Calculated properties

Within rev-vdW-DF2, the band of the Zn-C stretch of CH2 bonded to C and Zn (mixed with the bend of OH bonded to Hf and Si; one mode per cell) at the reacting site after the step Hf-O-H* + ZnEt2 → Hf-O-ZnEt* + C2H6 (earlier: HfCl4 binds at O-H and loses Cl as HCl, then H2O replaces the grafted group's Cl with OH, releasing HCl (three times)) on SiO2(101) (α-cristobalite, 4.9 single silanols/nm²) (A_cell = 1.6 nm²) (remark: not checked against measurements; the product may have lower forms; less sure, as it couples to atoms that were held) is found to have an infrared intensity (per cell, field normal to the surface) of 27 km/mol. Within r2SCAN+rVV10, the band of the rock of SiH2 bonded to Cl and Ge (one mode per cell) at the reacting site after the step SiH2Cl2(g) → SiH2Cl* + Cl* (at two bonded surface atoms (bare Ge and bare Ge)) on (110)-oriented silicon with hydrogen surface termination outside the reaction site (A_cell = 1.3 nm²) (remark: not checked against measurements; the product may have lower forms) is found to have an infrared intensity (per cell, field normal to the surface) of 0.4 km/mol. Within PBEsol, the band of the symmetric Ru-Al stretch of Al bonded to three Ru (one mode per cell) at the reacting site after the step AlMe2* → AlMe* + Me* (earlier: AlMe3 monomer dissociates at its bond to Me) on clean Ru(0001) (A_cell = 1.0 nm²) (remark: not checked against measurements; one Me had left the Al atom beforehand, which the equation doesn't show; the product may have lower forms) is found to have an infrared intensity (per cell, field normal to the surface) of 0.1 km/mol. The band of the torsion of CH3 bonded to N (mixed with the skeletal bend at N bonded to two C and two La; one mode per cell) at the reacting site after the step SiMe3(NMe2) → SiMe3* + NMe2* on adsorbate-free hexagonal La2O3(0001) (A_cell = 1.2 nm²) was studied in PBEsol (remark: not checked against measurements; the product may have lower forms; less sure, as it couples to atoms that were held; rough, from few k-points), where its infrared intensity (per cell, summed over both in-plane directions) equals 110 km/mol. Within r2SCAN+rVV10, the band of the twist of NH2 bonded to Hf and Si (mixed with the rock of NH2 bonded to Si; the higher in wavenumber of 2 such; one mode per cell) at the reacting site after the step N-H* + N-Hf(NH2)3* → (N)2Hf(NH2)2* + NH3 (earlier: HfCl4 binds at N-H and loses Cl as HCl, then NH3 replaces the grafted group's Cl with NH2, releasing HCl (three times)) on (0001) surface of β-Si3N4 bearing 6.0 NH2 and 6.0 NH per square nanometer (A_cell = 1.5 nm²) (remark: not checked against measurements; the product may have lower forms) is found to have an infrared intensity (per cell, field normal to the surface) of 5.2 km/mol.